Calculated properties

With r2SCAN+rVV10, we obtain for C10H8Br2CuI2N2 (C2/c) a formation energy of -0.01 eV/atom.